Simulation summary

compound; symmetry; case; functional; specific surface energy [J/m^2]
monoclinic In2Cu3Pd4; C2/m; (010) facet, film thickness 4.0 Å; r2SCAN; 1.4